Computed values

Calculations on a gain peak (mostly the umbrella of CH3 bonded to Al; the higher in wavenumber of 2 such) in the infrared difference spectrum (after less before, reacting groups only, field normal to the surface, 20 cm-1 line width) of the step O-SiMe3* + Al2Me6 → O-Al2Me5* + SiMe4 (earlier: SiMe3(NMe2) binds at O-H and loses NMe2 as HNMe2) on hydroxyl-covered (0001) face of alpha-Al2O3 with 15.3 bridged OH groups/nm² (supercell cross-section 1.4 nm²) with r²SCAN+rVV10 (remark: not checked against measurements; the product may have lower forms) yield an infrared intensity gained (per cell, as that of one line of the same height) of 21 km/mol. Calculations on gaseous Mo(CO)5(PMe3) (name: pentacarbonyl(trimethylphosphine)molybdenum) with PBE0-D3(BJ)//ωB97X-D3(BJ) (remark: not checked against measurements) yield an adiabatic electron affinity (the anion is in loosely held pieces) of 0.22 eV and an anion vertical detachment energy (the anion is in loosely held pieces) of 2.29 eV. With r2SCAN, we obtain for Ru at the coincidence boundary between Cu (111) and W (110) (solute coverage 1 atom per 1.11 nm², 10:8 coincidence cell, 5.3° rotation, W strained -0.3% and -2.3%) (remark: not checked against measurements; an idealized interface, with no sites tried inside the W) a segregation energy from a substitutional site in bulk Cu (negative if bound) (most stable site) of -1.02 eV. Calculations on an O atom (bonded to 4 Zn at 1.90 to 2.03 Å) in a-Ga-Zn-O (cation ratio Ga:Zn = 1:5) (non-defective cell, melt-quench realization 4) with HSE06 on r²SCAN geometries (remark: such values missed their lab check; a learned potential made the glass) yield a quadrupole coupling C_Q of ¹⁷O of 2.41 MHz. With LAK on r²SCAN geometries, we obtain for an In atom (bonded to 5 O; 3.17 Å from the defect) at interstitial H (charge -1; as H on metal; nearest metals Zn at 1.7 Å, Zn at 1.7 Å, In at 3.2 Å, In at 3.2 Å and Zn at 3.5 Å) in amorphous In-Ga-Zn oxide (In:Ga:Zn = 2:1:2) (remark: such values missed their lab check, which had only other elements; a learned potential made the glass; usually not the lowest form at this charge) a quadrupole coupling C_Q of ¹¹⁵In of 306 MHz. With PBE0-D3(BJ)/SMD//B3LYP-D4, we obtain for Si-Ge bond oxidation by H2O2 + NH3 in water (SiGe, cluster model Si(GeH3)3-GeH3) (3 extra waters included explicitly, relative to the preassociated etchant at 1 M, multistep oxidation path) (remark: this method missed its lab check) a Gibbs energy of the reactant complex relative to the separated reactants (25 °C) of 26.4 kJ/mol, a Gibbs energy of the first transition state relative to the separated reactants (Si-O forms, 25 °C) of 69.6 kJ/mol, a Gibbs energy of the intermediate relative to the separated reactants (adduct, 25 °C) of 63.6 kJ/mol, a Gibbs energy of the second transition state relative to the separated reactants (Ge-O forms, Si-Ge breaks and O-O breaks, 25 °C) of 89.8 kJ/mol and a Gibbs energy of the product complex relative to the separated reactants (25 °C) of -359.6 kJ/mol. With r²SCAN+rVV10, we obtain for pristine rutile GeO2(110) after adsorption of 8.4 HCl/nm² (1.07 nm^2 surface supercell) (remark: sensitive to the slab's thickness) a number of broken back bonds in the cell of 0. With HISS, we obtain for a Ga DB (3 N back-bonds) with Si on the Ga site, Si3N4 on polar GaN, near-interface (0.6 Å deep in GaN, interface 1, Ga-face (0001) GaN/Si3N4) (remark: one site in one model; a hybrid's energy for a metal is a doubtful reference; not checked against measurements) a passivation reaction energy (negative if exothermic) exchanging atoms with Si and α-Ga (Fermi level at mid-gap of GaN) of -0.08 eV. Calculations on C on Se's site in zinc-blende ZnSe [F-43m] (charge -2) with r2SCAN yield a displacement of C from the lattice site of 0.00 Å. With r²SCAN+rVV10, we obtain for the reaction Sn(CF3COO)2* + 2 F* → Sn vacancy + SnF2(CF3COO)2(g) at a top Sn atom (originally bonded to 6 F) on SnF4(001) (1.65 nm² cell) (remark: not checked against measurements; a state may be metastable) a desorption energy of the etch product of 3.70 eV. Calculations on a Zn atom (bonded to 4 O; 3.33 Å from the defect) at interstitial H (charge +1; as a hydroxyl; nearest metals Zn at 2.2 Å, Zn at 2.5 Å, In at 2.6 Å, In at 2.6 Å and In at 2.8 Å) in a-In-Zn-O (cation ratio In:Zn = 1:2) with r2SCAN (remark: such values missed their lab check; a learned potential made the glass) yield a quadrupole coupling C_Q of ⁶⁷Zn of -8.5 MHz and a field-gradient asymmetry η of 0.67. Calculations on Ir at an interstitial site in quartz (SiO2) [No. 154] (charge 0, spin 1/2, about C1 symmetry, nucleus: O with 2 Si at 1.61 to 1.63 Å, 2.91 Å from the atom with the most spin) with DD-PBE0 on HSE06 geometries yield an isotropic ¹⁷O hyperfine coupling a of -8.10 MHz, an axial ¹⁷O hyperfine coupling b (A∥ = a + 2b) of -2.33 MHz, a quadrupole coupling eQVzz/h of ¹⁷O of -5.57 MHz and a net spin on the atom (in its Voronoi cell) of 0.018 electrons.